{"formula": "2H-aluminum nitride", "case": "Mg-S pair (Mg_Al–S_N), charge +1, spin 1/2, about Cs symmetry, nucleus: N with 3 Al at 1.90 to 1.96 Å and 1 Mg at 2.12 Å, with the most spin", "xc": "r2SCAN on HSE06 geometries", "remark": "in a test radical the isotropic part was over 25% off the all-electron value", "isotropic ¹⁴N hyperfine coupling a [MHz]": 34.8, "axial ¹⁴N hyperfine coupling b (A∥ = a + 2b) [MHz]": 29.9}
{"formula": "hexagonal gallium nitride", "case": "As-Be pair (As_N–Be_Ga), charge 0, spin 1/2, about Cs symmetry, nucleus: N with 1 Be at 1.73 Å and 3 Ga at 1.95 to 1.97 Å, 2.99 Å from the atom with the most spin, mean of 2 alike", "xc": "PBEsol on HSE06 geometries", "isotropic ¹⁴N hyperfine coupling a [MHz]": 9.31, "axial ¹⁴N hyperfine coupling b (A∥ = a + 2b) [MHz]": 3.67, "quadrupole coupling eQVzz/h of ¹⁴N [MHz]": -0.97, "net spin on the atom (in its Voronoi cell) [electrons]": 0.074}